Calculated properties

## CuAl2-type Fe₂B, neutral iron-site vacancy (VFe), in the boron-rich limit, using a cell of 24 atoms
PBEsol results
formation energy: 1.73 eV